DFT results

Co, (0001)-oriented film, thickness: approx. 10 Å | MS1 | net moment: 1.8 μB/atom
Ta2MoN3 in Pmc21, (010) surface, 8.9 Å film | DFT-r2SCAN | density of states within about 0.2 eV of the Fermi level: 0.564 states/eV per atom